- Mo (space group Im-3m), H migration by the interstitial mechanism, at the highest saddle for diffusion in three dimensions, H next to 5 Mo: r2SCAN meta-GGA shortest H-Mo interatomic distance 1.77 Å, distance from H to the nearest ideal Mo lattice site 1.65 Å, jump length of H 1.12 Å